Computed values

crystal  space group  case  method  remark  result
Ti2TaBi  -  (110) slab, about 12 Å thick, with P for the outermost Bi  PBEsol  -  density of electronic states g(E) within roughly 0.2 eV on either side of the Fermi level 0.919 states/eV per atom
tetragonal BaRuPF  P4/nmm, No. 129  -  PBEsol  -  density of electronic states g(E) within roughly 0.2 eV on either side of the Fermi level 0.295 states/eV per atom
tetragonal Ni7Al(100) surface  I4/mmm, No. 139  7.0 Å film  r2SCAN+rVV10  -  density of electronic states g(E) within roughly 0.2 eV on either side of the Fermi level 1.027 states/eV per atom; spin polarization P close to the Fermi level -64.52 %; largest on-site spin moment 0.808 μB
rhombohedral MnPdTe2  R3m, No. 160  atomically thin sheet, 1 layer  r2SCAN  -  density of electronic states g(E) within roughly 0.2 eV on either side of the Fermi level 0.518 states/eV per atom; spin polarization P close to the Fermi level 43.10 %; largest on-site spin moment 4.135 μB
tetragonal Ir4CuAl5(110) surface  P4/mmm, No. 123  8.4 Å film  rev-vdW-DF2  -  density of electronic states g(E) within roughly 0.2 eV on either side of the Fermi level 0.393 states/eV per atom
Zr3PtCu2Al3  P-62m  (10-10) surface, 22.7 Å film  GAM  -  density of electronic states g(E) within roughly 0.2 eV on either side of the Fermi level 0.663 states/eV per atom
trigonal Ni3Ga2Al  P-3m1, No. 164  -  HSE06  -  density of electronic states g(E) within roughly 0.2 eV on either side of the Fermi level 0.301 states/eV per atom
hexagonal Be2Zr(10-11) surface  P6/mmm, No. 191  9.2 Å film  LDA  -  density of electronic states g(E) within roughly 0.2 eV on either side of the Fermi level 0.603 states/eV per atom
tetragonal MnCo3Al4  P4/mmm, No. 123  -  PBEsol+SOC  -  density of electronic states g(E) within roughly 0.2 eV on either side of the Fermi level 0.488 states/eV per atom; largest on-site spin moment 1.935 μB; magnitude of the largest atomic orbital magnetic moment 0.018 μB
PdAuIn2  P4/mmm  (110) surface, 4.7 Å film  r2SCAN+SOC  doubtful: the k-mesh, or the interpolation on it, may be too coarse  density of electronic states g(E) within roughly 0.2 eV on either side of the Fermi level 0.279 states/eV per atom
orthorhombic La2Ir2Ni(100) surface  Immm, No. 71  4.3 Å film  BLYP  -  density of electronic states g(E) within roughly 0.2 eV on either side of the Fermi level 1.297 states/eV per atom
PdBiAs  P213  (001) surface, 9.5 Å film  HSE06  -  density of electronic states g(E) within roughly 0.2 eV on either side of the Fermi level 0.320 states/eV per atom
tetragonal NbRu2Fe(110) surface  P4/mmm, No. 123  6.6 Å film  mBEEF  -  density of electronic states g(E) within roughly 0.2 eV on either side of the Fermi level 0.904 states/eV per atom; spin polarization P close to the Fermi level 4.70 %; largest on-site spin moment 3.244 μB
tetragonal Sr4Mg3Ag(110) surface  P4/mmm, No. 123  5.7 Å film  HISS  doubtful  density of electronic states g(E) within roughly 0.2 eV on either side of the Fermi level 0.833 states/eV per atom
tetragonal Ta2Co2Al(100) surface  P4/mbm, No. 127  6.8 Å film  AM05  -  density of electronic states g(E) within roughly 0.2 eV on either side of the Fermi level 0.838 states/eV per atom
perovskite SrIrO3(100) surface  -  8.4 Å film  HSE06  doubtful: the cells may differ in a second way, such as a distortion that only some of them made, so their differences needn't come from the stated change  density of electronic states g(E) within roughly 0.2 eV on either side of the Fermi level 0.239 states/eV per atom
tetragonal MgSc2Co(110) surface  P4/mmm, No. 123  8.8 Å film  WC  -  density of electronic states g(E) within roughly 0.2 eV on either side of the Fermi level 0.840 states/eV per atom; largest on-site spin moment 0.002 μB
Mg2Pd3Sn2  R3m  (11-20) surface, 11.2 Å film  optPBE-vdW  doubtful  density of electronic states g(E) within roughly 0.2 eV on either side of the Fermi level 0.467 states/eV per atom
monoclinic CoCu2Al4(001) surface  C2/m, No. 12  8.0 Å film  BEEF-vdW  -  density of electronic states g(E) within roughly 0.2 eV on either side of the Fermi level 0.504 states/eV per atom
tetragonal HfIr2In  I4/mmm, No. 139  -  r2SCAN  -  density of electronic states g(E) within roughly 0.2 eV on either side of the Fermi level 0.210 states/eV per atom; average Fermi velocity 9.293 10⁵ m/s
YNiGa  Pnma  (010) surface, 6.4 Å film  HSE06  -  density of electronic states g(E) within roughly 0.2 eV on either side of the Fermi level 0.684 states/eV per atom
triclinic Ag13In2(100) surface  P-1, No. 2  9.9 Å film  r2SCAN  -  density of electronic states g(E) within roughly 0.2 eV on either side of the Fermi level 0.273 states/eV per atom
rhombohedral TiMoC2(10-10) surface  R-3m, No. 166  3.5 Å film  HSE06  -  density of electronic states g(E) within roughly 0.2 eV on either side of the Fermi level 0.287 states/eV per atom
orthorhombic FeCoNi3  Cmcm, No. 63  -  PBEsol  -  density of electronic states g(E) within roughly 0.2 eV on either side of the Fermi level 0.938 states/eV per atom; spin polarization P close to the Fermi level -65.66 %; G_Hill 113.5 GPa; Hill Young's modulus EH 292.2 GPa; largest on-site spin moment 2.713 μB; νH 0.288